Calculated properties

## MoSi2-type Au2Al (space group No. 139)
MS2 results
mean atomic volume: 16.0 Å^3/atom

## SnSi5C2 (space group No. 8), +3% biaxial strain parallel to (001)
DFT-PBE results
mean atomic volume: 17.3 Å^3/atom